Computed values

Si(110), with one F on each top Si atom, etch step (*Si)(*SiF)SiF2 + HF(g) → (*Si)SiF3 + *SiHF (HF breaking the Si-Si chain bond; once the site has reacted with 1 F2), 1.25 nm² cell
functional: HSE06-D3(BJ)//r²SCAN+rVV10 with a CCSD(T) cluster correction
remark: not checked against measurements
binding energy of the reactant to the surface (negative if bound): -0.23 eV
E_rxn (product minus isolated reactants): -1.13 eV